SnHf₃O₈ (P2), T = 600 K; DFT-r2SCAN; median phonon MFP for thermal transport 25 nm; κ-weighted median phonon speed 2.6 km/s; median phonon scattering time for heat-carrying modes 8.4 ps
Ga₂Sr₃N₄ (Pnna), T = 300 K; DFT-r2SCAN; median phonon MFP for thermal transport 20 nm; κ-weighted median phonon speed 2.6 km/s; median phonon scattering time for heat-carrying modes 7.6 ps
Zn2SnSiN4 (Pmn21), at 300 K; DFT-r2SCAN; median phonon MFP for thermal transport 380 nm; κ-weighted median phonon speed 3.6 km/s; median phonon scattering time for heat-carrying modes 82 ps
Sr₂CuP₂O₈ (C2/m), T = 600 K; DFT-r2SCAN; median phonon MFP for thermal transport 5.7 nm; κ-weighted median phonon speed 2.8 km/s; median phonon scattering time for heat-carrying modes 1.9 ps
InAlCrF6 (C2), at 300 K; r2SCAN+U; median phonon MFP for thermal transport 1.4 nm; κ-weighted median phonon speed 1.6 km/s; median phonon scattering time for heat-carrying modes 1.0 ps
AlKF₄ (P2₁/m), T = 300 K; DFT-r2SCAN; median phonon MFP for thermal transport 3.2 nm; κ-weighted median phonon speed 3.0 km/s; median phonon scattering time for heat-carrying modes 1.1 ps
ScSi₄B₁₈C (C2/m), T = 300 K; DFT-r2SCAN; median phonon MFP for thermal transport 99 nm; κ-weighted median phonon speed 5.6 km/s; median phonon scattering time for heat-carrying modes 19 ps
hollandite Ru₆BaO₁₂ (P4/n), T = 600 K; DFT-r2SCAN; median phonon MFP for thermal transport 17 nm; κ-weighted median phonon speed 2.6 km/s; median phonon scattering time for heat-carrying modes 6.9 ps
TiRb₂Si₃O₉ (P6₃/m), T = 600 K; DFT-r2SCAN; median phonon MFP for thermal transport 2.0 nm; κ-weighted median phonon speed 2.7 km/s; median phonon scattering time for heat-carrying modes 1.5 ps
ordered ZrTe₀.₅S₁.₅ (C2/m), T = 600 K; r2SCAN+rVV10; median phonon MFP for thermal transport 27 nm; κ-weighted median phonon speed 2.6 km/s; median phonon scattering time for heat-carrying modes 11 ps
LaSe₂ (P2₁/c), T = 300 K; r2SCAN+rVV10; median phonon MFP for thermal transport 18 nm; κ-weighted median phonon speed 2.0 km/s; median phonon scattering time for heat-carrying modes 8.5 ps
Hg₂As₃Br (C2/c), T = 300 K; r2SCAN+rVV10; median phonon MFP for thermal transport 13 nm; κ-weighted median phonon speed 1.3 km/s; median phonon scattering time for heat-carrying modes 9.4 ps
IrCuSr₃O₆ (C2/c), T = 600 K; DFT-r2SCAN; median phonon MFP for thermal transport 13 nm; κ-weighted median phonon speed 2.7 km/s; median phonon scattering time for heat-carrying modes 4.5 ps
VUO₅ (Pbcm), T = 600 K; r2SCAN+U; median phonon MFP for thermal transport 12 nm; κ-weighted median phonon speed 2.9 km/s; median phonon scattering time for heat-carrying modes 2.6 ps
BaLu2S4 (Pnma), at 600 K; DFT-r2SCAN; median phonon MFP for thermal transport 23 nm; κ-weighted median phonon speed 2.2 km/s; median phonon scattering time for heat-carrying modes 9.6 ps
MgV₂O₁₀P₂ (P2₁/c), T = 600 K; r2SCAN+U; median phonon MFP for thermal transport 13 nm; κ-weighted median phonon speed 3.7 km/s; median phonon scattering time for heat-carrying modes 3.2 ps
NbSbO₄ (Pna2₁), T = 300 K; DFT-r2SCAN; median phonon MFP for thermal transport 8.0 nm; κ-weighted median phonon speed 2.3 km/s; median phonon scattering time for heat-carrying modes 3.6 ps
BAsO₃ (P2₁/c), T = 300 K; r2SCAN+rVV10; median phonon MFP for thermal transport 15 nm; κ-weighted median phonon speed 2.1 km/s; median phonon scattering time for heat-carrying modes 5.9 ps
GaAsSeS₃ (P1), T = 300 K; r2SCAN+rVV10; median phonon MFP for thermal transport 36 nm; κ-weighted median phonon speed 2.1 km/s; median phonon scattering time for heat-carrying modes 16 ps
huntite-type GdAl₃B₄O₁₂, T = 600 K; DFT-r2SCAN; median phonon MFP for thermal transport 8.8 nm; κ-weighted median phonon speed 3.3 km/s; median phonon scattering time for heat-carrying modes 2.5 ps
MnMg₃S₄ (P2/c), T = 600 K; DFT-r2SCAN; median phonon MFP for thermal transport 20 nm; κ-weighted median phonon speed 4.0 km/s; median phonon scattering time for heat-carrying modes 3.8 ps
alpha-SrGeP₂O₈, T = 600 K; DFT-r2SCAN; median phonon MFP for thermal transport 5.6 nm; κ-weighted median phonon speed 3.0 km/s; median phonon scattering time for heat-carrying modes 2.0 ps
chalcopyrite ZnSiAs2 (I-42d), at 600 K; DFT-r2SCAN; median phonon MFP for thermal transport 110 nm; κ-weighted median phonon speed 2.8 km/s; median phonon scattering time for heat-carrying modes 33 ps
Pt2SeS3 (C2/m), at 300 K; r2SCAN+rVV10; median phonon MFP for thermal transport 220 nm; κ-weighted median phonon speed 2.8 km/s; median phonon scattering time for heat-carrying modes 65 ps